a single Pt adatom on free-standing pristine monolayer 1H-WSe2 under 2% biaxial tensile strain (in its adsorbed configuration) was studied in r²SCAN+rVV10, where its Bader charge of Pt equals -0.17 e, its atomic moment of platinum by Hirshfeld analysis equals 0.00 Bohr magnetons, its net spin moment equals 0.0 Bohr magnetons, its shortest Pt–Se distance d_min equals 2.40 Å and its shortest Pt–W distance d_min equals 2.71 Å.

Within TASK, an O vacancy near the interface of SiO2 on Si3N4 (model 2) (site in the amorphous SiO2 film, 5.4 Å off interface 1, CN = 2 (Si)) (remark: one site in one model; one charge is only metastable; its rebonding leaves an atom further out short of a bond; the same calculation in HSE06 missed its lab check) is found to have a +2/0 trap level above the valence band edge of amorphous Si3N4 of -0.47 eV.

the solution-phase oxidation by HO2⁻ of the Si–Ge linkage in SiH2(GeH3)–GeH3 (a cluster mimicking SiGe, with water as solvent) (6 additional explicit water molecules, 1 M etchant, stepwise oxidation) was studied in r²SCAN-D4/SMD//B3LYP-D4 (remark: this method missed its lab check; the change with temperature is unreliable; ωB97M-V's barriers for Ge and SiGe are far above those from measured etch rates), where its log10(k_Eyring/s⁻¹) per bond at 80 °C with 1 mol/L etchant equals 5.3.

Within rev-vdW-DF2, the band of the rock of CH3 bonded to N (the 3rd highest in wavenumber of 4 such; one mode per cell) at the reacting site after the step SiMe3(NMe2) → SiMe3* + NMe2* on clean Cu(110) (A_cell = 1.1 nm²) (remark: not checked against measurements; the product may have lower forms) is found to have an out-of-plane IR intensity per cell of 0.0 km/mol.